DFT results

PBEsol predicts that HfWO4 (Pc, No. 7) has an energy of formation of -2.65 eV per atom.
r²SCAN gives the (110) surface of YScN2 (P4/mmm, No. 123) (thickness t = 11.7 Å) an ionization potential of 3.30 eV.
PW91 predicts that the (100) surface of khatyrkite (Al2Cu) (thickness t = 8.9 Å) has a density of states within about 0.2 eV of the Fermi level of 0.405 states/eV per atom.
r²SCAN predicts that the (11-20) surface of InGaAsSb (R3m) (8.8 Å film) has a surface energy of 0.37 J/m².
optB86b-vdW predicts that a 2D slab of ordered Bi2S1.5Te1.5 (Cm, No. 8) (layer number N = 1) (remark: doubtful) has an ionization potential of 5.50 eV.
PBE predicts that Nb6BiSb (Pm-3, No. 200) has a density of states within about 0.4 eV of the Fermi level of 0.600 states/eV per atom, a shear modulus (Hill average) of 73.62 GPa, a Young's modulus (Hill average) of 192.3 GPa, a highest zone-centre vibration of the computed cell of 225.7 cm⁻¹, an energy of mixing from Nb3Sb and Nb3Bi in the Pm-3n structure of 3.317 meV/atom and a Poisson's ratio (Hill average) of 0.306.
PBE gives the (11-20) surface of ordered ZnSe0.5Te0.5 (P3m1, No. 156) (thickness t = 4.2 Å) a surface energy of 0.16 J/m².
PBEsol gives the (100) surface of ordered In0.5Ga0.5P (Pmn21, No. 31) (thickness t = 8.0 Å) an electron affinity of 3.78 eV.
PBEsol gives a P dopant on a C site (site 2 of 3) in WTi4C5 (R-3m, No. 166) (20% P doping) a density of states within about 0.4 eV of the Fermi level of 0.364 states/eV per atom.
Experimentally, PbO (P4/nmm) has a formation enthalpy of -218.99 kJ/mol (α, red, tetragonal, 298.15 K). SevenNet-l3i5 (machine-learned potential) predicts that α-PbO (P4/nmm) (remark: doubtful: it includes the strain energy of another functional's geometry) has an energy of formation of -1.12 eV per atom.
PBE predicts that a N dopant on an O site (site 4 of 6) in CdZn5O6 (P3m1, No. 156) (substituted fraction x = 1/18) (remark: doubtful) has a substitution energy of 4.47 eV.
r²SCAN gives a Ti dopant on a Ta site in tantalum(V) oxide (Cmmm, No. 65) (doped at 1 in 12, biaxially strained by +0.8% in the (001) plane) a substitution energy of 2.16 eV.
vdW-DF-cx predicts that ordered W0.75Mo0.25STe (P3m1, No. 156) has a computed gap between filled and empty levels of 0.000 eV.
rigid-ion Morse (force field) predicts that the (10-10) surface of MgNi2O3 (P-3m1, No. 164) (thickness t = 10.3 Å) has a surface energy of 2.92 J/m².
LDA predicts that the (010) surface of ordered AlP0.2As0.6Sb0.2 (Cm, No. 8) (thickness t = 6.1 Å) (remark: doubtful: it includes the strain energy of another functional's geometry) has a surface energy of 0.94 J/m².
r2SCAN+D3(BJ)-ATM predicts that a B dopant on a C site (next to 2 Hf and 4 Ta) in HfTa3C4 (Pm-3m, No. 221) (substituted fraction x = 1/16) (remark: doubtful) has a substitution energy of 0.34 eV.
optB86b-vdW predicts that ordered InSe0.75S0.25 (Pm, No. 6) (remark: doubtful: it includes the strain energy of another functional's geometry) has an energy of mixing from InS and InSe in the Pnnm structure of 4.492 meV/atom.
Measurements on In2S3 (γ, P-3m1) find an optical gap of 1.44 eV (300 K, Sb-doped, absorption). vdW-DF-cx gives trigonal indium sulphide (P-3m1, No. 164) a computed band gap of 0.44 eV.
PBE predicts that a neutral Si-on-Ge antisite (site 2 of 2) in Si2CGe (P3m1) (32-atom cell) has a density of states within about 0.4 eV of the Fermi level of 0.141 states/eV per atom.
r²SCAN predicts that a neutral Li interstitial in MgO (Fm-3m) (54-atom cell, Mg-rich) (remark: doubtful: it includes the strain energy of another functional's geometry) has a defect formation energy of 5.30 eV.
PBE+D3(BJ) predicts that a 2D slab of 2H-stannic sulfide (P-3m1, No. 164) (2L) has a mean distance to the nearest neighbour of 2.584 Å, a height between the outermost atoms of 8.789 Å and a mean spacing of the layers of 5.825 Å.
PET-OMAD-S+D3(BJ) (machine-learned potential) predicts that Bi4Sb2Te9 (C2/m, No. 12) has a lowest optical phonon at the zone centre (negative if imaginary) of 33.00 cm⁻¹.
PBE+D3(BJ) predicts that a sheet of NbWS2Se2 (Cm) (2 layers) has a mean distance to the nearest neighbour of 2.462 Å, a height between the outermost atoms of 9.368 Å and a mean spacing of the layers of 6.091 Å.
rev-vdW-DF2 gives a sheet of H4CdZnO4 (P2/m) (2 layers) an ionization potential of 4.27 eV.